Simulation summary

1. wurtzite ZnO (space group P63mc), nitrogen substitutional on oxygen next to a zinc vacancy, charge -2, spin 1/2, about Cs symmetry, nucleus: Zn with 1 N at 1.90 Å and 3 O at 1.98 to 2.03 Å, 1.9 Å from the atom with the most spin, mean of 2 alike: DFT-HSE06 (remark: the isotropic part lacks core polarization) ⁶⁷Zn Fermi contact parameter a -30.2 MHz, ⁶⁷Zn anisotropic hyperfine constant b (A∥ = a + 2b) -2.30 MHz
2. InGaZnO4 (space group P2/m), aluminum substitutional on gallium next to a nitrogen substitutional on oxygen, Ga and Zn ordered in rows, charge +2, spin 1/2, on the O site with 2 Ga and 2 Zn at a mean 1.99 Å, about Cs symmetry, nucleus: Zn with 3 O at 1.97 to 1.98 Å and 1 N at 2.12 Å, 2.12 Å from the atom with the most spin, mean of 2 alike: DFT-HSE06 (remark: the isotropic part lacks core polarization) ⁶⁷Zn Fermi contact parameter a 18.7 MHz, ⁶⁷Zn anisotropic hyperfine constant b (A∥ = a + 2b) 4.63 MHz